First-principles data

Compound & System & Method & Remark & Result \\
\hline
the reaction Ir(acac)3* → Ir(acac)2* + acac* on Ir(211) precovered with 5.5 CH3 per nm² & 1.82 nm² cell, acac: acetylacetonate & RPBE//rev-vdW-DF2 & - & saddle-point energy with respect to the gaseous reactant 6.04 eV \\
the reaction SiH3N(CH3)2* → N(CH3)2* + SiH3* on Co/Si-terminated CoSi(100) precovered with 20.5 Co per nm² & 1.17 nm² cell & r2SCAN+rVV10//rev-vdW-DF2 & the same calculation in rev-vdW-DF2 missed its lab check on clean surfaces' barriers; the energy of spin polarization is rev-vdW-DF2's; only an estimate, as no saddle converged; the slab's lower magnetic state isn't used; a reactant or product has no intact minimum & saddle-point energy with respect to the gaseous reactant -2.42 eV \\
the reaction Co(CH2CHCH2)(CO)3* → Co(CH2CHCH2)(CO)2* + CO* on Si-terminated CoSi2(111) precovered with 6.1 Co per nm² & 1.49 nm² cell & rev-vdW-DF2 & this method missed its lab check on clean surfaces' barriers; the barrier may be far too high, as the path may not begin at the reactant's lowest pose & saddle-point energy with respect to the gaseous reactant -2.26 eV \\
bond scission of adsorbed Al(CH3)I2 that gives Al(CH3)I* and I* on molybdenum (110) & - & optB88-vdW//rev-vdW-DF2 & the same calculation in rev-vdW-DF2 missed its lab check & saddle-point energy with respect to the gaseous reactant -3.89 eV \\
reaction Si3H8* → SiH3SiH2* + SiH3* on Ru/Si-terminated CsCl-type RuSi(110) precovered with 7.2 Cl per nm² & slab area 0.97 × 10⁻¹⁴ cm² per cell & rev-vdW-DF2 & this method missed its lab check on clean surfaces' barriers; the surface itself rearranges; the layer rearranges into a higher form than its reference, and a lower one may exist; any barrier to entering the layer is left out; only an estimate, as no saddle converged & saddle-point energy with respect to the gaseous reactant -1.50 eV \\
AlH2(acac)* → AlH2* + acac* step on the Al-terminated (100) facet of NiAl & acac: acetylacetonate & RPBE//rev-vdW-DF2 & - & saddle-point energy with respect to the gaseous reactant -1.23 eV \\
Cu(dmap)2* → Cu(CH3N(CH3)CH2CH(CH2)O)(dmap)* + H*, θ-CuAl2(001) (Al-terminated), 5.5 C2H5 nm⁻² precoverage & 1.83 nm² cell, dmap: 1-dimethylamino-2-propoxide & r2SCAN+rVV10//rev-vdW-DF2 & the same calculation in rev-vdW-DF2 missed its lab check on clean surfaces' barriers; the surface itself rearranges; the layer rearranges into a higher form than its reference, and a lower one may exist & saddle-point energy with respect to the gaseous reactant 0.44 eV; ΔE_a,app (covered − clean), with gas-phase reference states 3.54 eV \\
dissociation of adsorbed Si3H8 into SiH3SiH2SiH2* and H* on Si-terminated NiSi2(111) bearing 1.7 PF3 per nm² & slab area 1.15 × 10⁻¹⁴ cm² per cell & RPBE//rev-vdW-DF2 & only an estimate, as no saddle converged & saddle-point energy with respect to the gaseous reactant 0.99 eV \\
reaction Sc(MeCp)3* → Sc(MeCp)2* + (MeCp)* on Al/Sc-terminated Al3Sc(111) precovered with 2.5 CH3CH(CH2)CH3 per nm² & slab area 2.03 × 10⁻¹⁴ cm² per cell & rev-vdW-DF2 & this method missed its lab check on clean surfaces' barriers; the barrier may be too high, as the path starts above the reactants' lowest state; any barrier to entering the layer is left out; only an estimate, as no saddle converged & saddle-point energy with respect to the gaseous reactant -0.24 eV \\
loss of one F atom from adsorbed RhF6 to the Rh(111) surface, leaving RhF5* and F*, at a C2H5 precoverage of 5.0 per nm² & slab area 1.01 × 10⁻¹⁴ cm² per cell & optB88-vdW//rev-vdW-DF2 & the same calculation in rev-vdW-DF2 missed its lab check on clean surfaces' barriers; any barrier to entering the layer is left out & saddle-point energy with respect to the gaseous reactant -3.73 eV \\
loss of one H atom from adsorbed CH3CH2OH to the Ru(0001) surface, leaving CH2CH2OH* and H*, at a CH2CHCHCH2 precoverage of 2.0 per nm² & slab area 1.02 × 10⁻¹⁴ cm² per cell & RPBE//rev-vdW-DF2 & any barrier to entering the layer is left out & saddle-point energy with respect to the gaseous reactant 1.32 eV \\
reaction RhCl3* → RhCl2* + Cl* on Si-terminated MnP-type RhSi(011) (axes b < a < c) precovered with 7.6 Cl per nm² & slab area 1.58 × 10⁻¹⁴ cm² per cell & r2SCAN+rVV10//rev-vdW-DF2 & the same calculation in rev-vdW-DF2 missed its lab check on clean surfaces' barriers; the layer rearranges into a higher form than its reference, and a lower one may exist; any barrier to entering the layer is left out & saddle-point energy with respect to the gaseous reactant -2.56 eV \\